Simulation summary

We ran r2SCAN meta-GGA on Au<sub>2</sub>InSb(010) surface in Pm, no. 6 (remark: perhaps lowered by a distortion) and found that its surface energy γ is 0.6 J m⁻².
When KGa<sub>5</sub>Te<sub>8</sub>(010) surface in P2, no. 3 is calculated with r2SCAN meta-GGA, the surface energy γ is 0.2 J m⁻².
When In<sub>3</sub>SbO<sub>6</sub>(11-20) surface in R-3, no. 148 is calculated with r2SCAN meta-GGA (remark: perhaps lowered by a distortion), the surface energy γ is 0.4 J m⁻².
We ran r2SCAN meta-GGA on Ti<sub>2</sub>Ru<sub>4</sub>BeSi(105) surface in I4<sub>1</sub>/amd, no. 141 and found that its surface energy γ is 2.6 J m⁻².
We ran r2SCAN meta-GGA on ordered Sn<sub>0.25</sub>Ge<sub>0.25</sub>Si<sub>0.5</sub>(013) surface in I2<sub>1</sub>2<sub>1</sub>2<sub>1</sub>, no. 24 and found that its surface energy γ is 1.2 J m⁻².
When TaIrB<sub>2</sub>(11-22) surface in P-6m2, no. 187 is calculated with DFT (PBEsol), the surface energy γ is 1.9 J m⁻².
We ran r2SCAN+rVV10 on Ba<sub>4</sub>AgHgGeAs(312) surface in P4/mmm, no. 123 and found that its surface energy γ is 0.7 J m⁻².
When wurtzite AlP(10-10) surface is calculated with r2SCAN meta-GGA, the surface energy γ is 0.9 J m⁻².
When the (10-11) surface of PdP in P63/mmc is calculated with r2SCAN meta-GGA, the surface energy γ is 0.6 J m⁻².
When Sc<sub>2</sub>TiC<sub>3</sub>(10-12) surface in P-3m1, no. 164 is calculated with r2SCAN meta-GGA, the surface energy γ is 0.8 J m⁻².
We ran r2SCAN+rVV10 on ordered BiBr<sub>2.5</sub>Cl<sub>0.5</sub>(11-2) surface in Pm, no. 6 and found that its surface energy γ is 0.2 J m⁻².
We ran r2SCAN+rVV10 on Cs<sub>3</sub>RbTe<sub>3</sub>S<sub>3</sub>(010) surface in P1, no. 1 (remark: perhaps lowered by a distortion) and found that its surface energy γ is 0.4 J m⁻².